Simulation summary

With HSE06, we obtain for a (010)-oriented BaCaZn surface (C2/m, no. 12) (d$_{slab}$ = 8.8 Å) an electronic DOS in a window of about ±0.2 eV centered on the Fermi energy of 0.815 states/eV per atom.

Calculations on a (100)-oriented Zn$_{2}$ZrGe$_{2}$ surface (Cmcm, no. 63) (d$_{slab}$ = 7.6 Å) with SG4 yield an electronic DOS in a window of about ±0.2 eV centered on the Fermi energy of 0.455 states/eV per atom.

Calculations on the (001) surface of Nb2VAu2 (I4/mmm) (7.6 Å film) with r2SCAN (remark: doubtful) yield an electronic DOS in a window of about ±0.2 eV centered on the Fermi energy of 1.077 states/eV per atom.

Calculations on a (100) film of Pd4Au5 (about 8 Å thick ({110} on the underlying cubic axes), with Ag for the outermost Au) with r2SCAN yield an electronic DOS in a window of about ±0.2 eV centered on the Fermi energy of 0.710 states/eV per atom.